Calculations on ZrRuSe in No. 216 with r²SCAN+rVV10 yield a G of 56 GPa and a Young's modulus of 150 GPa.

Calculations on SrFe2O4 in Cmc21 with DFT-r2SCAN yield a G of 34 GPa and a Young's modulus of 89 GPa.